Formula	Symmetry	System	Theory	Bader charge of the Zn atom in charge state -1 [e]
Ga3AlP4	P-43m	Zn on Ga's site, an ordered alloy	r²SCAN	0.65